{"formula": "intermetallic Mg₂Au₃Zn", "sg": "P4/mmm", "xc": "r²SCAN", "nearest-neighbour bond length d(Au–Zn) [Å]": 2.74, "nearest-neighbour bond length d(Mg–Au) [Å]": 2.82}
{"formula": "Rh2Pt9Cu", "sg": "P4/mmm", "xc": "r²SCAN", "nearest-neighbour bond length d(Pt–Cu) [Å]": 2.73, "distance between nearest platinum atoms [Å]": 2.73, "nearest-neighbour bond length d(Rh–Pt) [Å]": 2.74}
{"formula": "Mg2RhIrO8", "sg": "Cmmm", "xc": "r²SCAN", "nearest-neighbour bond length d(Ir–O) [Å]": 1.82, "nearest-neighbour bond length d(Rh–O) [Å]": 1.85, "nearest-neighbour bond length d(Mg–O) [Å]": 2.03}
{"formula": "(C₄H₆O₂N₂)(C₂H₂O₄)·2H₂O", "sg": "P1̄", "xc": "r2SCAN+rVV10", "nearest-neighbour bond length d(H–O) [Å]": 0.98, "nearest-neighbour bond length d(H–N) [Å]": 1.03, "nearest-neighbour bond length d(C–H) [Å]": 1.09, "nearest-neighbour bond length d(C–O) [Å]": 1.22}